* diffusion of the interstitial Cu along the Σ5 (001) twist grain boundary in rock-salt TiN: r2SCAN (remark: not checked against measurements) segregation energy from the same defect in bulk TiN (negative if bound) -7.27 eV